Within DFT-PBEsol, a single In adatom on Cu(100) (remark: the same calculation in r2SCAN+rVV10 missed its lab check on barriers) is found to have a hopping diffusion barrier in the easiest direction of 0.279 eV and a barrier for exchange with a surface atom of 0.912 eV.

the first intermediate in the aqueous oxidation of the Ge-Si bond of GeH3-SiH3 (a cluster model of SiGe) by H2O2 with F⁻ (3 further explicit waters, etchant at 1 mol/L, its parts already together, multistep oxidation; at this point: with the bond whole) was studied in B3LYP-D4/C-PCM, where its Ge-Si distance (bond to the leaving group) equals 2.499 Å.

the aqueous conversion of [Ba(C6H5O2)(H2O)8]⁺ (capped square antiprismatic, singlet, ligand bound by 1 phenolic O, protonated at phenolic O) to [Ba(C6H5O2)(H2O)7]⁺ (dodecahedral, singlet, ligand bound by 1 phenolic O, protonated at phenolic O) (balanced by liquid water; ligand, in any protonation state: catecholate) was studied in PBE0-D3(BJ)/SMD//B3LYP-D4 with no outer waters (remark: not checked against measurements), where its standard Gibbs energy change at 25 °C equals -11.5 kJ/mol.

Within r2SCAN molecular dynamics, one impact of a neutral 25 eV Ar atom on bare W(110) plus 14.2 F/nm² (along the normal, aimed 0.1 Å from the highest W atom, closest distance of the line 1.27 Å to F 1.6 Å above the top and 1.48 Å to F 1.6 Å above the top, with the slab at 0 K, depths taken from the host's highest atom, positive beneath, negative above) (remark: one trajectory, not a mean) is found to have a kinetic energy of the projectile (at 55 fs) of 2.54 eV, a kinetic energy of the projectile (at 74 fs) of 2.46 eV, a kinetic energy of the projectile (at 92.6 fs) of 2.40 eV and a kinetic energy of the projectile (at 113.1 fs) of 2.42 eV.

Within DFT (r2SCAN), a Ga atom (with a share of the trapped electrons; neighbours O at 1.88, 1.93 and 1.94 Å; nearest metal Zn at 2.40 Å; 1.53 Å from the defect) at an O vacancy with one H 3.6 Å away (charge -1; as H on metal; the missing O was bonded to 2 In and 1 Zn; the metals nearest to the vacant site are Zn at 1.4 Å, Ga at 1.5 Å, In at 2.4 Å, Zn at 2.9 Å and Zn at 3.5 Å) in melt-quenched amorphous InGaZnO4 (quench rate 3 K/ps) (remark: such values missed their lab check; a learned potential made the glass; metals trap two of the electrons, and in HSE06 such forms are almost never as stable as charge +1) is found to have a quadrupole coupling C_Q of ⁷¹Ga of -30.9 MHz and a field-gradient asymmetry η of 0.44.

Within harmonic transition-state theory on rev-vdW-DF2, Ir(CH2CHCH2)(CO)3* → Ir(CH2CHCH)(CO)3* + H* on Ir(111) precovered with 5.6 NH/nm² (cell cross-section 1.61 nm^2) (remark: this method missed its lab check on clean surfaces' barriers; the layer has a lower arrangement that the search missed; the barrier may be far too high, as the path may not begin at the reactant's lowest pose; the layer rearranges into a higher form than its reference, and a lower one may exist; the search may have missed a lower arrangement of the layer; may be too fast, as any rise to the separated fragments isn't counted) is found to have a log10 of the reaction probability per collision from the gas (300 °C, if the layer doesn't block it) of 0.0.

Within HSE06 ΔSCF on r2SCAN+rVV10 geometries, a Cl atom (bonded to Ta, and to Ga of the surface; one of 4 alike) of intact adsorbed TaCl5 on clean GaN(10-10) surface (at a coverage of 1.01/nm²) (remark: its lab check passed, but had no case like this; partly dissociated, with a bond stretched by over 18%) is found to have a core-level Cl 2p3/2 binding energy (from the vacuum level of the adsorbate-free surface, calibrated to one measured line) of 204.04 eV.

Within r2SCAN+rVV10 on rev-vdW-DF2 geometries, an ordered monolayer of the carboxylic acid C7H5F9O2 (R-COOH → RCOO* + ½ H2, R = 1H,1H,2H,2H-perfluorohexyl) on clean ruthenium (0001) surface (packing density 2.27 molecules/nm², 1 per supercell) (remark: this kind of calculation missed its lab check; such changes were mostly too negative) is found to have a change in work function on coating of -0.75 eV.

The O-O pair (O_N–O_N) in hexagonal BN (at the measured lattice, charge 0, atom: B with 1 O at 1.36 Å, 1 N at 1.51 Å and 1 B at 1.70 Å, 1.4 Å from the defect) was studied in HSE06 ΔSCF on r2SCAN geometries (remark: such values missed their lab check, which had only other elements), where its core-level B 1s binding-energy shift (relative to the perfect crystal) equals 0.24 eV.

Within RPBE on r2SCAN geometries, Sn on Ta's site in Ta2AlC (P63/mmc) (remark: not checked against measurements) is found to have a solution energy (against bulk Sn and bulk Ta) of 3.95 eV.

The C-P pair (C_P–P_In) in zincblende InP (charge +1, C3v symmetry, local vibrational mode: the 7th highest of 8 found about its light atoms, in a phonon gap) was studied in DFT (r2SCAN) (remark: further local modes may be missing), where its share of the mode's kinetic energy (on an In 2.38 Å from the defect's C, the lower in share of 2 such) equals 0.02 and its angle of the motion from a ⟨111⟩ direction (for the defect's P) equals 15 degrees.

One impact of a neutral 50 eV Ar atom on fluorinated monoclinic HfO2(-111), with 18.3 F per nm², after adding 6.1 HF per nm² (normal incidence, aimed 0.1 Å from the highest Hf atom, on a line passing 1.11 Å from an F 1.6 Å above the top and 1.72 Å from an F 1.2 Å above the top, slab at 0 K) was studied in r2SCAN molecular dynamics (remark: not checked against measurements; one trajectory, not a mean), where its exit angle of the reflected Ar (from the normal) equals 25 degrees, its scattering angle of the reflected Ar (from its incident direction) equals 155 degrees, its exit angle of the HF ejected from the front (from the normal, the lower of its 2 distinct values) equals 41 degrees and its exit angle of the HF ejected from the front (from the normal, the higher of its 2 distinct values) equals 83 degrees.

Interstitial O in hexagonal La2O3 (P-3m1) (net spin 1 μB at charge -1 and 0 μB at charge -2) was studied in hybrid DFT (HSE06) (remark: one charge is never the lowest (negative U); the carrier changes its orbital on the way; the host also self-traps holes; such barriers missed their lab check, and real ones can be far lower), where its Marcus capture barrier (hole capture at charge -2) equals 0.02 eV.

Within r2SCAN+rVV10 on r2SCAN geometries, nickel interstitial in amorphous ZrSiO4 (mean of per-cell minimum-energy sites) (remark: not checked against measurements; a learned potential made the glass) is found to have a transition level above valence band (+2/+1) of 2.54 eV and a transition level above valence band (+1/0) of 3.13 eV.

Within DFT (r2SCAN), polar orthorhombic (Pca21) ZrO2 with Sc on 3.12% of the cation sites and H on 1.56% of the anion sites (stress-free, one quasi-random Zr31ScO63H cell, uniform polarization reversal through the tetragonal structure) (remark: the same calculation in r2SCAN+rVV10 missed its lab check; real films switch at far lower fields) is found to have an intrinsic coercive field from the path's steepest slope (forward) of 10.4 MV/cm and an intrinsic coercive field from the path's steepest slope (backward) of 9.7 MV/cm.

An ordered monolayer of the phosphonic acid C18H39O3P (R-PO(OH)2 → RPO3H* + ½ H2, R = octadecyl) on bare CoSi2(111), ending in a Si-Co-Si trilayer (4.1 molecules per nm², 2 per cell) was studied in r2SCAN+rVV10 on rev-vdW-DF2 geometries (remark: this kind of calculation missed its lab check; such changes were mostly too negative; a proton has passed between the heads, so the equation gives their average form; includes a rearrangement of the surface), where its change in work function on coating equals -3.31 eV.

Within r2SCAN+rVV10, Al(NMe2)3 adsorbed on Si(111), with one H on each top Si atom (coverage 0.87 per nm², intact) is found to have a deformation energy of the surface of 0.02 eV, a deformation energy of the adsorbate of 0.01 eV, an interaction energy of the deformed adsorbate and surface of -0.62 eV and a nonlocal dispersion term of the adsorption energy of -0.48 eV.

A Zn atom (bonded to 5 O; to 4 O without the defect; 2.28 Å from the defect) at interstitial H (charge +1; as a hydroxyl; nearest metals Zn at 2.3 Å, Zn at 2.4 Å, In at 2.7 Å, Zn at 2.9 Å and In at 2.9 Å) in amorphous In-Zn oxide (In:Zn = 2:1) was studied in HSE06 on r2SCAN geometries (remark: such values missed their lab check; a learned potential made the glass), where its quadrupole coupling C_Q of ⁶⁷Zn equals -12.2 MHz.

The etch step (*O)2Si(OH)2 + H2O(g) + H2O(g) → (*O)Si(OH)3 + *OH + H2O(g) (H2O breaking the Si-O back bond, with a second H2O as the proton's relay) on OH-terminated a-SiO2, 4.1 OH/nm² (initial Si site coordination: 4 O at 1.60/1.63/1.64/1.64 Å, A_cell = 1.45 nm²) was studied in rev-vdW-DF2//r2SCAN+rVV10 (remark: r2SCAN+rVV10 missed its lab check on barriers; a higher saddle may lie on the way; one patch of a glass that a learned potential made; one site of one small amorphous model; the surface is metastable, as it has a lower form), where its reverse barrier (from the adsorbed products) equals 0.74 eV.

Within ωB97M-V/C-PCM//B3LYP-D4, the aqueous cleavage of the Al-O bond of Al(OH)2(H2O)-OSi(OH)3 (a cluster model of a silicate of Al) by acetic acid (3 added explicit waters, c(etchant) = 1 mol/L, via initial addition of the new group to the metal) (remark: this method missed its lab check; in ωB97M-V/SMD it lies below a neighboring minimum, so is no barrier from that side; includes the metal's uptake of water; the metal may hold too few waters; forms with a further bridge, which can be much lower, were left out) is found to have a Gibbs energy of the second transition state relative to the separated reactants (H transfer, 25 °C) of -13.2 kJ/mol.

Within DFT (r2SCAN), an O atom (bonded to 3 In; 3.60 Å from the defect) at two interstitial H from a split H2 (charge 0; as one H on metal and a hydroxyl; the metals nearest to either H are Zn at 1.6 Å, In at 2.7 Å, In at 2.8 Å, Zn at 2.8 Å and In at 3.1 Å) in non-crystalline In–Ga–Zn oxide with [In]:[Ga]:[Zn] = 2:1:2 (remark: such values missed their lab check; a learned potential made the glass) is found to have a quadrupole coupling C_Q of ¹⁷O of 3.07 MHz and a field-gradient asymmetry η of 0.02.

Within a mean-field microkinetic model on r2SCAN+rVV10//rev-vdW-DF2 (worse than guessing on published processes), thermal ALD of CuAl2 on Al-terminated θ-CuAl2(001) from Cu(hfac)(vtms), then AlH3(N(CH3)3) (doses: 10 Pa for 2 s then 100 Pa for 10 s, with 5 s purges, hfac: hexafluoroacetylacetonate, vtms: vinyltrimethylsilane, SiC5H12) (remark: this model missed its lab check; the model has no sink for the precursor's carbon, so any that stays limits growth; some by-products' volatility is assumed; saturation is unsure, as dense layers rebuild the surface; the cycles deposit an excess of the co-reactant's metal, off the film's composition, with solid Al2O3 favoured; the co-reactant alone keeps depositing its own metal) is found to have a net Cu growth per cycle (300 °C) of 0.86 atoms/nm².

the reaction Mo(CH3C(O)CC(CH3)O)(acac)* → Mo(acac)* + CH3C(O)CC(CH3)O* on Mo(110) precovered with 11.4 O per nm² (1.75 nm² cell, acac: acetylacetonate) was studied in harmonic transition-state theory on rev-vdW-DF2 (remark: this method missed its lab check on clean surfaces' barriers; the layer has a lower arrangement that the search missed; the layer rearranges into a higher form than its reference, and a lower one may exist; the barrier may be too low, as DFT didn't follow the whole path), where its log10 of the backward rate constant in s⁻¹ (300 °C, per site at unit coverages) equals -11.8.

SiICH3* dissociation to CH3* and SiI* on the Si termination of ZrSi2(021) (c < a < b setting) was studied in harmonic transition-state theory on r2SCAN+rVV10//rev-vdW-DF2 (remark: the same calculation in rev-vdW-DF2 missed its lab check on barriers), where its log10 of the forward rate constant in s⁻¹ (200 °C) equals -2.7, its log10 of the forward rate constant in s⁻¹ (300 °C) equals -0.1, its log10 of the forward rate constant in s⁻¹ (400 °C) equals 1.8 and its log10 of the backward rate constant in s⁻¹ (300 °C, per site at unit coverages) equals -5.4.

the third transition state in the aqueous cleavage of the Hf-O bond of Hf(OH)3-OY(OH)2(H2O) (a cluster model of doped or mixed HfO2) by H2O2 (keeping its O-O bond) (3 further explicit waters, etchant at 1 mol/L, a path on which the metal first binds the new group; at this point: Hf-O breaks) was studied in B3LYP-D4/C-PCM, where its Hf-O distance (bond to the leaving group) equals 3.215 Å and its magnitude of the imaginary frequency equals 64 cm-1.

The reaction F* + H* → HF(g) (recombinative desorption) at facing atoms of two dimer rows (Si-F and Ge-H) on otherwise H-covered Si(001)-2×1 (2.36 nm² cell) was studied in r2SCAN+rVV10 (remark: so low a frequency is only rough), where its lower bound on the transition state's imaginary frequency equals 162 cm-1.

The reaction W-O + HBr → W-Br + H-O of one molecule with one W-O bond in amorphous WO3 (at one 1.91 Å bond picked as typical, with the attacked W bonded to 5 O, and the leaving O to 2 W at an angle of 108° to the bond) was studied in PBE0-D3(BJ) on r2SCAN+rVV10 geometries (remark: a learned potential made the glass; its cells are open ones, with large voids), where its computed gap of the cell at Γ (before the molecule comes) equals 4.42 eV and its computed gap of the cell at Γ (with the molecule beside it, before it reacts) equals 3.92 eV.

Within HSE06 on r2SCAN geometries, cubic BN (F-43m) containing 2.7×10²¹ cm⁻³ substitutional Sn on B sites (3.12% site fraction) (periodic charge-neutral doping, pristine r2SCAN lattice constants, SOC not included) (remark: this method missed its lab check) is found to have a computed change in the band gap on doping (between the host-like band edges) of -0.278 eV.

Within PBE0-D3(BJ)//ωB97X-D3(BJ), the gas-phase dissociative electron attachment e⁻ + Cr(CO)5(OH2) → Cr(CO)4(OH2)⁻ + CO (remark: not checked against measurements) is found to have a thermochemical threshold energy at 0 K of 0.21 eV.

Within rev-vdW-DF2, the step in which adsorbed AlH(CH3)2 and adsorbed NiCl2 react to give adsorbed AlH(CH3)2Cl and adsorbed NiCl on Al-terminated NiAl(100) (remark: this method puts whole depositions too far uphill; a bond is so stretched that an adsorbate may be little more than its pieces) is found to have a reaction energy (each species adsorbed separately) of 0.01 eV.

Within ωB97M-V//ωB97X-D3(BJ), the gas-phase ligand-exchange reaction NbI5 + SiH(CH3)3 → NbHI4 + SiI(CH3)3 (remark: not checked against measurements) is found to have an activation enthalpy at 298 K (from separated reactants, singlet path) of 25.8 kJ/mol.

Within r2SCAN+rVV10, a free-standing (111) slab of polar orthorhombic (Pca21) Hf0.5Zr0.5O2 with 6 cation layers (polar axis c, Hf and Zr in alternate planes, with 1 × (OH⁻ added on the positive face and H⁺ added on the negative face), doped with 1 La for Hf and 1 interstitial H per 45 Å² cell, dopants in the outermost cation layer at the polarization's negative face) (remark: not checked against measurements; sensitive to the arrangement of H) is found to have a change on doping in the vacuum-level step (polarization's positive face minus polarization's negative face) of 1.01 eV.